Formula & System & Method & Remark & dTS(Ru-C), breaking bond [Å] & Transition-state imaginary-mode wavenumber with immobile slab atoms, sign dropped [cm^-1] & Bader charge on the adsorbate in the transition state (net) [e] & ZPE(TS) − ZPE(reactant state) [eV] \\
\hline
reaction Ru(cymene)(chd)* → Ru(chd)* + cymene* on Ru(0001) precovered with 5.0 O per nm² & 1.59 nm² cell, chd: 1,3-cyclohexadiene, cymene: p-cymene & rev-vdW-DF2 & DFT didn't follow the whole path & 2.40 & 53 & 0.12 & -0.12 \\